Calculated properties

Formula & Symmetry & System & Method & Remark & E$_{surf}$ [J/m²] \\
\hline
rhombohedral gold tin antimonide (AuSn$_2$Sb) & #166 & (10-10)-oriented surface, slab thickness = 7.3 Å & HSE06 & doubtful: it includes the strain energy of another functional's geometry & 0.32 \\
cubic W-Mn-Fe-Al compound WMnFeAl(110) slab & #216 & slab thickness = 10.3 Å & PBEsol & - & 3.08 \\
tetragonal Ti-Rh-Pt-Au compound TiRhPtAu(100) slab & #119 & slab thickness = 9.9 Å & r²SCAN+SOC & doubtful: it includes the strain energy of another functional's geometry & 2.21 \\
cubic Pt$_3$Al(311) slab & - & slab thickness = 7.0 Å & MS1 & doubtful: it includes the strain energy of another functional's geometry & 2.35 \\
monoclinic Na$_5$Cl$_4$Br(110) slab & #12 & slab thickness = 3.8 Å & LDA & doubtful: it includes the strain energy of another functional's geometry & 0.41 \\
trigonal La-Ag-Zn compound La$_6$Ag$_2$Zn(11-20) slab & #164 & slab thickness = 10.9 Å & HSE06 & doubtful: it includes the strain energy of another functional's geometry & 0.69 \\
hexagonal Co-Cu compound CoCu$_2$(11-20) slab & #187 & slab thickness = 6.2 Å & HSEsol & doubtful: it includes the strain energy of another functional's geometry & 1.85 \\
La4AgAl & P4/mmm & (101) surface, 10.9 Å film & r2SCAN & - & 0.91 \\
rhombohedral indium nickel oxide (InNiO$_3$) & #161 & (11-20)-oriented surface, slab thickness = 7.8 Å & HSE06 & doubtful: it includes the strain energy of another functional's geometry & 0.94 \\
CaMoO4 & I41/amd & (110) surface, 7.8 Å film & PET-OMat-S (machine-learned potential) & - & 0.46 \\
tetragonal zirconium nitride (Zr$_2$N) & #141 & (001)-oriented surface, slab thickness = 4.8 Å & r2SCAN & - & 1.71 \\
monoclinic iron cobalt germanide (FeCo$_4$Ge) & #12 & (110)-oriented surface, slab thickness = 12.6 Å & HISS & doubtful: it includes the strain energy of another functional's geometry & 1.43 \\
orthorhombic gallium aluminum antimonide (GaAlSb$_2$) & #29 & (110)-oriented surface, slab thickness = 10.6 Å & r2SCAN & - & 0.78 \\
tetragonal V-W-Rh compound V$_2$WRh(110) slab & #123 & slab thickness = 8.6 Å & PBEsol & - & 2.78 \\
monoclinic Cd$_3$O$_2$S(010) slab & #9 & slab thickness = 17.0 Å & r2SCAN & - & 0.62 \\
orthorhombic La-Ir-Ni compound La$_2$Ir$_2$Ni(100) slab & #71 & slab thickness = 4.3 Å & BLYP & - & 1.14 \\